r²SCAN run on ordered Ta0.25Nb0.75NO (Cm) finished: static εr = 52.1
r2SCAN-L run on FeS (P4/nmm), ε_[100] = +2%, uniaxial finished: average DOS within approximately ±0.2 eV of the Fermi level = 0.483 states/eV per atom, average band velocity magnitude at EF = 3.275 10⁵ m/s
PET-OMat-S (machine-learned potential) run on L-Mg2NF, biaxially strained by +1% in the (110) plane finished: mean κ_lat (T = 300 K) = 11.85 W m-1 K-1, basal-plane (⊥ c) lattice thermal conductivity at T = 300 K = 13.22 W m-1 K-1, lattice thermal conductivity κL along c at 300 K = 9.102 W m-1 K-1, directionally averaged lattice thermal conductivity at 300 K without isotope scattering = 12.05 W m-1 K-1
r²SCAN run on AlN (Fm-3m), -1.2% biaxial strain in the (001) plane finished: strain energy per atom = 4.174 meV atom⁻¹, average in-plane stress (tensile positive) = -6.729 GPa
r2SCAN+SOC run on NbMoV4 (I-4m2) finished: cell volume per atom = 14.6 A^3/atom
MVS run on ordered FrMnBr0.5Cl2.5 (Amm2), +2.4% axial strain along [100] at fixed cross-section (remark: not the ground state) finished: largest on-site spin moment = 4.547 Bohr magnetons
GGA-PBEsol run on ZnB2GeO6 (R-3) finished: average electron effective mass = 0.61 m_e
PET-OMat-S (machine-learned potential) run on ZrTiVN3 (P312) finished: GH = 134.7 GPa, isotropic Young's modulus in the Voigt–Reuss–Hill (VRH) scheme = 341.4 GPa, C11 = 391.9 GPa, C12 = 112.9 GPa, C13 = 180.3 GPa, C33 = 512.6 GPa